Simulation summary

crystal, symmetry, system, method, remark, result
monoclinic bismuth magnesium sulfide (Bi2MgS4), C2/m, "(31-2) surface plane, S termination above Bi", r2SCAN meta-GGA, -, outward relaxation of surface S atoms relative to the slab center 0.05 Å
tetragonal platinum gallium phosphide (Pt5GaP), P4/mmm, "(100) surface plane, Pt3P termination above Pt2Ga and, on the other side, Pt2Ga termination above Pt3P", r2SCAN meta-GGA, -, average surface energy 1.70 J/m2; mean direction-averaged surface stress (tensile positive) 2.3 N/m
BaNdGaO4, P212121, "Nd on Ga's site, in the growth that favours it most", r2SCAN with HSE06 band edges, -, defect formation energy at the valence band maximum (q = +2) 0.55 eV; defect formation energy at the valence band maximum (q = +1) 0.83 eV; defect formation energy at the valence band maximum (q = 0) 1.75 eV; defect formation energy at the valence band maximum (q = -1) 6.55 eV; defect formation energy at the valence band maximum (q = -2) 10.56 eV
rhombohedral ordered In1.5Ga0.5O3, R-3, interstitial O, r2SCAN with HSE06 band edges, -, FWHM at 300 K of the luminescence from electron capture by a centre of charge +1 0.69 eV
Ba2Si5N8, Pmn21, "N vacancy, site 2a at 0 0.8 0.84", r2SCAN with HSE06 band edges, -, double donor level (+/2+) above Ev 0.58 eV; double donor level (+/2+) below Ec 3.55 eV; donor level (0/+) above Ev 3.08 eV; donor level (0/+) below Ec 1.04 eV; acceptor level (−/0) above Ev 3.49 eV; acceptor level (−/0) below Ec 0.64 eV
high-temperature La2WO6, -, "Cl replacing O, position 2a, x/a = 0, y/b = 0.45, z/c = 0.54", r2SCAN with HSE06 band edges, further charges may be stable, donor level (0/+) above Ev 3.29 eV; donor level (0/+) below Ec 1.05 eV
rhombohedral Ba2NdSbO6, R-3, Mg replacing Nd, HSE06 hybrid DFT, 4f levels left out, double donor level (+/2+) above Ev 0.33 eV; double donor level (+/2+) below Ec 5.39 eV; donor level (0/+) above Ev 0.66 eV; donor level (0/+) below Ec 5.07 eV; acceptor level (−/0) above Ev 0.67 eV; acceptor level (−/0) below Ec 5.06 eV
rhombohedral barium manganese iridium oxide (Ba3Mn2IrO9), R-3m, "(10-14) surface plane, Mn2O2 termination above 2 O, from the bulk band edges", HSE06 hybrid DFT, -, conduction band minimum below the vacuum level 4.13 eV